Computed values

Crystal & System & Theory & Remark & Result \\
\hline
the reaction CH2CH* → C2H2* + H* on Ir(100) & - & harmonic transition-state theory on r2SCAN+rVV10//rev-vdW-DF2 & the same calculation in rev-vdW-DF2 missed its lab check on barriers & 200 °C forward rate constant, log10(k/s⁻¹) 11.0; 300 °C forward rate constant, log10(k/s⁻¹) 11.4; 400 °C forward rate constant, log10(k/s⁻¹) 11.7; log10 k$_{b}$ (s⁻¹ per site, unit coverages) at 300 °C 3.8 \\
reaction Ru(acac)2(CO)2* + O* → Ru(CH3C(O)CHC(CH2)O)(acac)(CO)2* + OH* on Ru(10-15) precovered with 5.9 O per nm² & 1.69 nm² cell, acac: acetylacetonate & harmonic transition-state theory on RPBE//rev-vdW-DF2 & the layer rearranges into a higher form than its reference, and a lower one may exist; the search may have missed a lower arrangement of the layer; may be too fast, as any rise to the separated fragments isn't counted & base-10 logarithm of the per-site forward rate constant in s⁻¹ at 200 °C and unit coverages -1.8; base-10 logarithm of the per-site forward rate constant in s⁻¹ at 300 °C and unit coverages 0.7; base-10 logarithm of the per-site forward rate constant in s⁻¹ at 400 °C and unit coverages 2.6 \\